formula, space group, system, functional, net spin on all the Mg atoms [electrons], net spin on all the O atoms [electrons], net spin on all the Zr atoms [electrons]
MgO, Fm-3m, "Zr on Mg's site, charge 0, spin 1, about D4h symmetry", r2SCAN on HSE06 geometries, 0.17, 0.53, 1.31